Computed values

According to PBEsol (partly with r2SCAN force constants) + T-matrix and Boltzmann transport, the H_O defect in rutile SnO2 (charge +1, no free-carrier scattering, 1e20 defects/cm³, averaged over directions) (remark: the same calculation in r2SCAN missed its lab check on dopants that give free carriers; the defect's scattering is probably a little low; rough, as a distortion around the defect is nearly unstable) has a lattice thermal conductivity at 300 K with defect scattering from force-constant changes only of 25.6 W m-1 K-1.
At the HSE06 (partly with r2SCAN force constants) + T-matrix and Boltzmann transport level, the Hf_C defect in 4H-SiC (4H polytype, hexagonal (h) C site, neutral, Hf relaxed off the site, like an interstitial beside a vacancy, averaged over directions) (remark: the same calculation in r2SCAN missed its lab check; from a small supercell, whose images affect the defect strongly) shows a lattice heat conductivity for 1 × 10¹⁷ defects per cubic centimetre at 300 K of 465 W m-1 K-1, a phonon thermal conductivity at 300 K and a defect density of 1 × 10¹⁸ cm⁻³ of 422 W m-1 K-1, a 300 K lattice thermal conductivity at a defect density of 1E19 cm-3 of 277 W m-1 K-1 and a κph (T = 300 K, N_def = 1 × 10²⁰ cm⁻³) of 103 W m-1 K-1.
At the HSE06 (partly with r2SCAN force constants) + T-matrix and Boltzmann transport level, V on Ga's site in zinc-blende GaP in F-43m (neutral, 2 unpaired electrons) (remark: the same calculation in r2SCAN missed its lab check; leaves out scattering by the defect's spin or reorientation; from a small supercell, whose images affect the defect strongly) shows a lattice heat conductivity for 1 × 10¹⁷ defects per cubic centimetre at 300 K of 114 W m-1 K-1, a phonon thermal conductivity at 300 K and a defect density of 1 × 10¹⁸ cm⁻³ of 113 W m-1 K-1, a 300 K lattice thermal conductivity at a defect density of 1E19 cm-3 of 106 W m-1 K-1, a κph (T = 300 K, N_def = 1 × 10²⁰ cm⁻³) of 70.3 W m-1 K-1 and a lattice thermal conductivity at 300 K for a defect concentration of 1 × 10²¹ cm⁻³ of 29.2 W m-1 K-1.
At the r2SCAN + T-matrix and Boltzmann transport level, the As_i defect in cubic diamond (C) (charge +2, 1 unpaired electron, no free-carrier scattering) (remark: this method missed its lab check on dopants that give free carriers; leaves out scattering by the defect's spin or reorientation) shows a lattice heat conductivity for 1 × 10¹⁷ defects per cubic centimetre at 300 K of 2300 W m-1 K-1, a phonon thermal conductivity at 300 K and a defect density of 1 × 10¹⁸ cm⁻³ of 2050 W m-1 K-1, a 300 K lattice thermal conductivity at a defect density of 1E19 cm-3 of 1200 W m-1 K-1 and a κph (T = 300 K, N_def = 1 × 10²⁰ cm⁻³) of 382 W m-1 K-1.
At the HSE06 (partly with r2SCAN force constants) + T-matrix and Boltzmann transport level, the Ti_B defect in cubic BAs in F-43m (neutral, 1 unpaired electron, Ti relaxed off the site, like an interstitial beside a vacancy) (remark: the same calculation in r2SCAN missed its lab check; leaves out scattering by the defect's spin or reorientation; rough, as its electronic state depends on the k-points) shows a lattice heat conductivity for 1 × 10¹⁷ defects per cubic centimetre at 300 K of 1530 W m-1 K-1, a phonon thermal conductivity at 300 K and a defect density of 1 × 10¹⁸ cm⁻³ of 1030 W m-1 K-1, a 300 K lattice thermal conductivity at a defect density of 1E19 cm-3 of 309 W m-1 K-1 and a κph (T = 300 K, N_def = 1 × 10²⁰ cm⁻³) of 84.9 W m-1 K-1.
According to PBEsol (partly with r2SCAN force constants) + T-matrix and Boltzmann transport, the Au_Ga defect in beta-Ga2O3 (octahedral Ga site, charge +2, no free-carrier scattering, 1e20 defects/cm³, averaged over directions) (remark: the same calculation in r2SCAN missed its lab check on dopants that give free carriers; the defect's scattering is probably a little low) has a phonon thermal conductivity at 300 K with mean free paths limited to 20 nm by boundary scattering of 5.14 W m-1 K-1, a phonon thermal conductivity at 300 K with mean free paths limited to 100 nm by boundary scattering of 8.01 W m-1 K-1 and a phonon thermal conductivity at 300 K with mean free paths limited to 1000 nm by boundary scattering of 11.8 W m-1 K-1.
According to HSE06 (partly with r2SCAN force constants) + T-matrix and Boltzmann transport, the Pd_Ga defect in zincblende GaAs (charge -1, no free-carrier scattering) (remark: the same calculation in r2SCAN missed its lab check on dopants that give free carriers; the defect's scattering is probably a little low; rough, as its electronic state depends on the k-points; rough, as an atom is too loosely held to be harmonic; the force constants are rough) has a lattice heat conductivity for 1 × 10¹⁷ defects per cubic centimetre at 300 K of 46.1 W m-1 K-1, a phonon thermal conductivity at 300 K and a defect density of 1 × 10¹⁸ cm⁻³ of 45.0 W m-1 K-1, a 300 K lattice thermal conductivity at a defect density of 1E19 cm-3 of 38.3 W m-1 K-1, a κph (T = 300 K, N_def = 1 × 10²⁰ cm⁻³) of 20.4 W m-1 K-1 and a lattice thermal conductivity at 300 K for a defect concentration of 1 × 10²¹ cm⁻³ of 6.63 W m-1 K-1.
At the r2SCAN + T-matrix and Boltzmann transport level, the Mn_i defect in wurtzite AlN (charge +1, no free-carrier scattering, averaged over directions) (remark: this method missed its lab check on dopants that give free carriers; the defect's scattering is probably a little low) shows a lattice heat conductivity for 1 × 10¹⁷ defects per cubic centimetre at 300 K of 344 W m-1 K-1, a phonon thermal conductivity at 300 K and a defect density of 1 × 10¹⁸ cm⁻³ of 340 W m-1 K-1, a 300 K lattice thermal conductivity at a defect density of 1E19 cm-3 of 310 W m-1 K-1, a κph (T = 300 K, N_def = 1 × 10²⁰ cm⁻³) of 183 W m-1 K-1 and a lattice thermal conductivity at 300 K for a defect concentration of 1 × 10²¹ cm⁻³ of 60.5 W m-1 K-1.
According to HSE06 (partly with r2SCAN force constants) + T-matrix and Boltzmann transport, the Mo_Hf defect in monoclinic HfO2 in P21/c (charge +2, no free-carrier scattering, averaged over directions) (remark: the same calculation in r2SCAN missed its lab check on dopants that give free carriers; the defect's scattering is probably a little low; the host's anharmonic force constants fit less well than usual) has a lattice heat conductivity for 1 × 10¹⁷ defects per cubic centimetre at 300 K of 13.1 W m-1 K-1, a phonon thermal conductivity at 300 K and a defect density of 1 × 10¹⁸ cm⁻³ of 13.0 W m-1 K-1, a 300 K lattice thermal conductivity at a defect density of 1E19 cm-3 of 12.9 W m-1 K-1, a κph (T = 300 K, N_def = 1 × 10²⁰ cm⁻³) of 11.5 W m-1 K-1 and a lattice thermal conductivity at 300 K for a defect concentration of 1 × 10²¹ cm⁻³ of 7.12 W m-1 K-1.
At the r2SCAN + T-matrix and Boltzmann transport level, the Sn_Ga defect in ZnInGaO4 in R3m (ordered model, charge +1, no free-carrier scattering, 1e20 defects/cm³, averaged over directions) (remark: this method missed its lab check on dopants that give free carriers; the defect's scattering is probably a little low; the real, disordered material conducts heat much less well) shows a phonon thermal conductivity at 300 K with mean free paths limited to 20 nm by boundary scattering of 5.39 W m-1 K-1, a phonon thermal conductivity at 300 K with mean free paths limited to 100 nm by boundary scattering of 9.57 W m-1 K-1 and a phonon thermal conductivity at 300 K with mean free paths limited to 1000 nm by boundary scattering of 16.3 W m-1 K-1.
According to PBEsol (partly with r2SCAN force constants) + T-matrix and Boltzmann transport, P on N's site in wurtzite GaN in P63mc (neutral, averaged over directions) (remark: the same calculation in r2SCAN missed its lab check) has a lattice heat conductivity for 1 × 10¹⁷ defects per cubic centimetre at 300 K of 224 W m-1 K-1, a phonon thermal conductivity at 300 K and a defect density of 1 × 10¹⁸ cm⁻³ of 223 W m-1 K-1, a 300 K lattice thermal conductivity at a defect density of 1E19 cm-3 of 210 W m-1 K-1, a κph (T = 300 K, N_def = 1 × 10²⁰ cm⁻³) of 151 W m-1 K-1 and a lattice thermal conductivity at 300 K for a defect concentration of 1 × 10²¹ cm⁻³ of 72.2 W m-1 K-1.
At the HSE06 (partly with r2SCAN force constants) + T-matrix and Boltzmann transport level, the Cd_Al defect in alpha-Al2O3 in R-3c (charge -1, no free-carrier scattering, averaged over directions) (remark: the same calculation in r2SCAN missed its lab check on dopants that give free carriers; the defect's scattering is probably a little low; may not be converged in the phonon mesh) shows a lattice heat conductivity for 1 × 10¹⁷ defects per cubic centimetre at 300 K of 37.3 W m-1 K-1, a phonon thermal conductivity at 300 K and a defect density of 1 × 10¹⁸ cm⁻³ of 37.0 W m-1 K-1, a 300 K lattice thermal conductivity at a defect density of 1E19 cm-3 of 35.0 W m-1 K-1, a κph (T = 300 K, N_def = 1 × 10²⁰ cm⁻³) of 26.8 W m-1 K-1 and a lattice thermal conductivity at 300 K for a defect concentration of 1 × 10²¹ cm⁻³ of 12.8 W m-1 K-1.
According to PBEsol (partly with r2SCAN force constants) + T-matrix and Boltzmann transport, the Ga_Mg defect in rocksalt MgO (charge +1, no free-carrier scattering, 1e20 defects/cm³) (remark: the same calculation in r2SCAN missed its lab check on dopants that give free carriers) has a lattice thermal conductivity κL at 300 K in the mass-only approximation for defect scattering of 45.8 W m-1 K-1.
At the PBEsol (partly with r2SCAN force constants) + T-matrix and Boltzmann transport level, the Sb_Al defect in zincblende AlP (neutral) (remark: the same calculation in r2SCAN missed its lab check; from a small supercell, whose images affect the defect strongly; the force constants are rough) shows a lattice heat conductivity for 1 × 10¹⁷ defects per cubic centimetre at 300 K of 81.8 W m-1 K-1, a phonon thermal conductivity at 300 K and a defect density of 1 × 10¹⁸ cm⁻³ of 76.6 W m-1 K-1, a 300 K lattice thermal conductivity at a defect density of 1E19 cm-3 of 57.4 W m-1 K-1, a κph (T = 300 K, N_def = 1 × 10²⁰ cm⁻³) of 26.5 W m-1 K-1 and a lattice thermal conductivity at 300 K for a defect concentration of 1 × 10²¹ cm⁻³ of 7.33 W m-1 K-1.
According to r2SCAN + T-matrix and Boltzmann transport, the Ti_Ge defect in diamond-cubic Ge in Fd-3m (neutral, 1e20 defects/cm³) (remark: this method missed its lab check) has a lattice thermal conductivity κL at 300 K in the mass-only approximation for defect scattering of 58.1 W m-1 K-1 and a lattice thermal conductivity at 300 K with defect scattering from force-constant changes only of 34.5 W m-1 K-1.
At the PBEsol (partly with r2SCAN force constants) + T-matrix and Boltzmann transport level, the Al_Ge defect in zincblende Ge0.5Si0.5 (ordered model, charge -1, no free-carrier scattering) (remark: the same calculation in r2SCAN missed its lab check on dopants that give free carriers; the real, disordered material conducts heat much less well) shows a lattice heat conductivity for 1 × 10¹⁷ defects per cubic centimetre at 300 K of 109 W m-1 K-1, a phonon thermal conductivity at 300 K and a defect density of 1 × 10¹⁸ cm⁻³ of 108 W m-1 K-1, a 300 K lattice thermal conductivity at a defect density of 1E19 cm-3 of 103 W m-1 K-1, a κph (T = 300 K, N_def = 1 × 10²⁰ cm⁻³) of 75.8 W m-1 K-1 and a lattice thermal conductivity at 300 K for a defect concentration of 1 × 10²¹ cm⁻³ of 32.2 W m-1 K-1.
At the PBEsol (partly with r2SCAN force constants) + T-matrix and Boltzmann transport level, the Y_B defect in zincblende BN (neutral, 1e20 defects/cm³) (remark: the same calculation in r2SCAN missed its lab check; from a small supercell, whose images affect the defect strongly) shows a phonon thermal conductivity at 300 K with mean free paths limited to 20 nm by boundary scattering of 55.3 W m-1 K-1, a phonon thermal conductivity at 300 K with mean free paths limited to 100 nm by boundary scattering of 128 W m-1 K-1 and a phonon thermal conductivity at 300 K with mean free paths limited to 1000 nm by boundary scattering of 202 W m-1 K-1.
According to r2SCAN + T-matrix and Boltzmann transport, the Se_P defect in zincblende InP (charge +1, no free-carrier scattering, 1e20 defects/cm³) (remark: this method missed its lab check on dopants that give free carriers; the defect's scattering is probably a little low) has a phonon thermal conductivity at 300 K with mean free paths limited to 20 nm by boundary scattering of 4.35 W m-1 K-1, a phonon thermal conductivity at 300 K with mean free paths limited to 100 nm by boundary scattering of 10.5 W m-1 K-1 and a phonon thermal conductivity at 300 K with mean free paths limited to 1000 nm by boundary scattering of 21.6 W m-1 K-1.
According to PBEsol (partly with r2SCAN force constants) + T-matrix and Boltzmann transport, a vacancy on O's site in monoclinic ZrO2 (fourfold O site, charge +2, no free-carrier scattering, 1e20 defects/cm³, axes a < b < c) (remark: the same calculation in r2SCAN missed its lab check on dopants that give free carriers; the defect's scattering is probably a little low; the host's anharmonic force constants fit less well than usual; a lower structure may have been missed; this charge state may not be the stable one) has a lattice thermal conductivity along the a axis at 300 K of 8.79 W m-1 K-1, a lattice contribution to the thermal conductivity along [010] at 300 K of 10.2 W m-1 K-1 and a phonon thermal conductivity normal to the (001) plane at 300 K of 7.82 W m-1 K-1.
At the PBEsol (partly with r2SCAN force constants) + T-matrix and Boltzmann transport level, the Cr_B defect in zincblende BP in F-43m (charge +1, 2 unpaired electrons, no free-carrier scattering, 1e20 defects/cm³) (remark: the same calculation in r2SCAN missed its lab check on dopants that give free carriers; leaves out scattering by the defect's spin or reorientation; from a small supercell, whose images affect the defect strongly) shows a lattice thermal conductivity κL at 300 K in the mass-only approximation for defect scattering of 219 W m-1 K-1 and a lattice thermal conductivity at 300 K with defect scattering from force-constant changes only of 177 W m-1 K-1.
At the PBEsol (partly with r2SCAN force constants) + T-matrix and Boltzmann transport level, the O_As defect in zincblende AlAs (charge +1, O relaxed off the site, no free-carrier scattering, 1e20 defects/cm³) (remark: the same calculation in r2SCAN missed its lab check on dopants that give free carriers; the defect's scattering is probably a little low) shows a phonon thermal conductivity at 300 K with mean free paths limited to 20 nm by boundary scattering of 5.42 W m-1 K-1, a phonon thermal conductivity at 300 K with mean free paths limited to 100 nm by boundary scattering of 10.0 W m-1 K-1 and a phonon thermal conductivity at 300 K with mean free paths limited to 1000 nm by boundary scattering of 17.2 W m-1 K-1.